near-interfacial V_O defect with one S atom added, a-SiO2 on a-InGaZnO4, 0.8 Å into the amorphous InGaZnO4 from interface 1 | HISS (remark: one site in one model; a lower structure may be missing; not checked against measurements) | binding energy (positive if bound) relative to a free S atom (charge +2 before and after) 2.01 eV | binding energy (positive if bound) relative to a free S atom (Fermi level at the CBM of amorphous InGaZnO4) 4.41 eV
near-interfacial V_O defect with one S atom added, a-Al2O3 on a-InGaZnO4, 5.1 Å into the amorphous Al2O3 from interface 1 | HSE06 hybrid DFT (remark: one site in one model; a nearby site is lower; a lower state of another sort isn't counted; a lower structure may be missing; includes a wider rearrangement of the stack; not checked against measurements) | binding energy (positive if bound) relative to a free S atom (Fermi level at the VBM of amorphous InGaZnO4) 5.11 eV | binding energy (positive if bound) relative to a free S atom (Fermi level at mid-gap of amorphous InGaZnO4) 2.49 eV
near-interfacial V_O defect with one S atom added, a-HfO2 on a-InGaZn4O7, 0.6 Å into the amorphous InGaZn4O7 from interface 1 | HSE06 hybrid DFT (remark: one site in one model; a nearby site is lower; a lower state of another sort isn't counted; includes a wider rearrangement of the stack; a lower structure may be missing; not checked against measurements) | binding energy (positive if bound) relative to a free S atom (charge +2 before and after) 2.84 eV | binding energy (positive if bound) relative to a free S atom (Fermi level at the VBM of amorphous InGaZn4O7) 6.90 eV | binding energy (positive if bound) relative to a free S atom (Fermi level at mid-gap of amorphous InGaZn4O7) 4.43 eV | binding energy (positive if bound) relative to a free S atom (Fermi level at the CBM of amorphous InGaZn4O7) 3.77 eV
an O vacancy with added S near the interface of SiO2 on Si3N4, 0.2 Å into the amorphous Si3N4 from interface 1 | HISS (remark: one site in one model; the defect moves or rebonds away from this site; not checked against measurements) | binding energy (positive if bound) relative to a free S atom (Fermi level at the VBM of amorphous Si3N4) 3.85 eV